Simulation summary

AcInOTe2 in P4/nmm, tetragonal
functional: PBEsol
lowest zone-centre optic mode frequency (negative when imaginary): -30.61 cm-1

GeMg2O4Pb in Cm, monoclinic
functional: MACE-MPA-0 (machine-learned potential)
remark: doubtful: it relaxed to a cell whose proportions differ from the given one's by over 8%
lowest zone-centre optic mode frequency (negative when imaginary): -148.5 cm-1

AlLaO6W in P312, trigonal
functional: PET-OMat-S (machine-learned potential)
lowest zone-centre optic mode frequency (negative when imaginary): 105.1 cm-1

MgSc2SiO6 in P-6m2
functional: optPBE-vdW
lowest zone-centre optic mode frequency (negative when imaginary): 22.80 cm-1

SSeSn in P63mc, hexagonal, (0001) plane strained biaxially by +1%
functional: LDA
lowest zone-centre optic mode frequency (negative when imaginary): 27.08 cm-1

Co3Cu5 in P4mm
functional: SevenNet-l3i5 (machine-learned potential)
lowest zone-centre optic mode frequency (negative when imaginary): 122.1 cm-1

BGa2In2Sb5 in R3m, rhombohedral
functional: PET-OMAD-S (machine-learned potential)
lowest zone-centre optic mode frequency (negative when imaginary): 25.72 cm-1

NbW8 in I4/mmm, tetragonal
functional: GFN1-xTB (tight binding)
lowest zone-centre optic mode frequency (negative when imaginary): 89.01 cm-1